Q: What does r²SCAN molecular dynamics give for the recoil ejection of HfCl3 from the surface of amorphous HfO2 with 6.7 OH per nm², then modified (added HCl: 5.0 per nm²) (collective outward surface-normal recoil of 8.154 eV on HfCl3 with its co-shared ligands, 4 Hf-O and 1 Cl-Hf substrate bonds, Hf 1.85 Å below the highest atom, 1.19 nm² cell, 0 K, one trajectory, ejecta = kicked atoms and ligands that came along, less those that separated) (remark: may be off, as the trajectory didn't conserve energy well; a learned potential made the glass)?
A: The kinetic energy associated with the fragment's normal velocity at 23.8 fs is 6.07 eV, the kinetic energy associated with the fragment's normal velocity at 50.8 fs is 3.58 eV, the kinetic energy associated with the fragment's normal velocity at 88.3 fs is 2.11 eV, the kinetic energy associated with the fragment's normal velocity at 134.8 fs is 1.22 eV, the kinetic energy associated with the fragment's normal velocity at 200.8 fs is 0.76 eV and the kinetic energy associated with the fragment's normal velocity at 274.44 fs is 0.58 eV.

Q: What does r²SCAN molecular dynamics give for the recoil ejection of AlF2 from the surface of rearranged form of amorphous Al2O3 with OH, then modified (added HF: 1.8 per nm²) (kick along the outward normal to the group AlF2 as a whole, which has 2 Al-O bonds to the surface and whose Al lies 1.68 Å below the highest atom, 1.11 nm² cell at 0 K, one trajectory after a recoil of 18.77 eV, the departing fragment being the kicked atoms with any ligands that hung on them, less any that have broken away) (remark: may be off, as the trajectory didn't conserve energy well; a learned potential made the glass)?
A: The kinetic energy associated with the fragment's normal velocity at 7.25 fs is 17.44 eV, the kinetic energy associated with the fragment's normal velocity at 14.61 fs is 15.13 eV, the kinetic energy associated with the fragment's normal velocity at 22.21 fs is 12.82 eV, the kinetic energy associated with the fragment's normal velocity at 30.25 fs is 10.73 eV, the kinetic energy associated with the fragment's normal velocity at 40.46 fs is 8.57 eV and the kinetic energy associated with the fragment's normal velocity at 50.96 fs is 6.75 eV.

Task: estimate the r²SCAN molecular dynamics result for the recoil ejection of SiCl from the surface of rearranged form of amorphous Si3N4 with NH2 and NH, then modified (added HCl: 0.9 per nm²) (kick along the outward normal to the group SiCl as a whole, which has 3 Si-N bonds to the surface and whose Si lies 2.31 Å below the highest atom, 1.16 nm² cell at 0 K, one trajectory after a recoil of 31.97 eV, the departing fragment being the kicked atoms with any ligands that hung on them, less any that have broken away) (remark: a learned potential made the glass).
Answer: kinetic energy associated with the fragment's normal velocity at 44.96 fs 13.78 eV and kinetic energy associated with the fragment's normal velocity at 52.57 fs 12.88 eV

Q: What does r²SCAN molecular dynamics give for the recoil ejection of Ge from the surface of initially clean asymmetric-dimer Ge(100)-p(2×2) with O added to a coverage of 0.8 × 10¹⁴ atoms/cm² (kick along the outward normal to the Ge atom, which has 2 Ge-Ge and 1 Ge-O bonds to the surface and lies 0.07 Å below the highest atom, 1.28 nm² cell at 0 K, one trajectory after a recoil of 6.258 eV, the departing fragment being the kicked atoms with any ligands that hung on them, less any that have broken away)?
A: The kinetic energy associated with the fragment's normal velocity at 163.88 fs is 0.61 eV and the kinetic energy associated with the fragment's normal velocity at 208.88 fs is 0.61 eV.

Q: What does r²SCAN molecular dynamics give for the recoil ejection of F from the surface of Si(111) with an on-top H monolayer (one per top Si) plus an additional 1.7 HF per nm² (kick along the outward normal to the F atom, which has 1 F-Si bond to the surface and lies 0.10 Å below the highest atom, 1.15 nm² cell at 0 K, one trajectory after a recoil of 4.324 eV, the departing fragment being the kicked atoms with any ligands that hung on them, less any that have broken away) (remark: may be off, as the trajectory didn't conserve energy well)?
A: The kinetic energy associated with the fragment's normal velocity at 8.28 fs is 3.56 eV, the kinetic energy associated with the fragment's normal velocity at 17.27 fs is 2.01 eV, the kinetic energy associated with the fragment's normal velocity at 35.27 fs is 0.16 eV, the kinetic energy associated with the fragment's normal velocity at 56.27 fs is 0.85 eV, the kinetic energy associated with the fragment's normal velocity at 101.27 fs is 0.29 eV and the kinetic energy associated with the fragment's normal velocity at 218.27 fs is 0.07 eV.

Task: estimate the r²SCAN molecular dynamics result for the recoil ejection of Si(OH) from the surface of a-SiO2 (free OH areal density 1.4 nm⁻²) (E_recoil = 20.29 eV applied to Si(OH) as a whole along the outward surface normal, 3 Si-O surface bonds, Si 1.05 Å below the topmost atom, 1.45 nm² cell, 0 K, single trajectory, desorbing fragment = kicked atoms and any ligands dragged along, minus those lost) (remark: a learned potential made the glass).
Answer: kinetic energy associated with the fragment's normal velocity at 5.77 fs 18.07 eV, kinetic energy associated with the fragment's normal velocity at 11.57 fs 14.50 eV, kinetic energy associated with the fragment's normal velocity at 18.46 fs 10.20 eV, kinetic energy associated with the fragment's normal velocity at 27.92 fs 5.50 eV, kinetic energy associated with the fragment's normal velocity at 39.55 fs 2.64 eV and kinetic energy associated with the fragment's normal velocity at 57.46 fs 0.79 eV

Task: estimate the r²SCAN molecular dynamics result for the recoil ejection of ZnF from the surface of fluorinated wurtzite ZnO(0001), with 5.6 bridging F per nm² (6.233 eV recoil along the outward surface normal applied to ZnF as a unit, bridging ligands included, 3 Zn-O, 1 Zn-F and 2 F-Zn surface bonds, Zn 1.10 Å beneath the topmost atom, 1.08 nm² supercell, T = 0 K, single MD trajectory, fragment taken as the kicked atoms with any ligands carried along, less any that detached) (remark: may be off, as the trajectory didn't conserve energy well).
Answer: kinetic energy associated with the fragment's normal velocity at 198.92 fs 0.34 eV

Task: estimate the r²SCAN molecular dynamics result for the recoil ejection of Si(OH) from the surface of mixed NH2/OH/NH-terminated a-Si2N2O (1.7, 3.4 and 3.4 per nm² respectively) (simulated at 0 K in a 1.18 nm² cell, one trajectory: Si(OH) (1 Si-O and 2 Si-N bonds to the surface, Si 2.26 Å below the highest atom) kicked as a whole along the outward normal with 21.47 eV, the departing fragment being the kicked atoms plus any ligands held on them, less any that have broken away) (remark: a learned potential made the glass).
Answer: kinetic energy associated with the fragment's normal velocity at 67.68 fs 1.48 eV, kinetic energy associated with the fragment's normal velocity at 87.48 fs 2.09 eV, kinetic energy associated with the fragment's normal velocity at 105.2 fs 1.23 eV and kinetic energy associated with the fragment's normal velocity at 126.77 fs 1.60 eV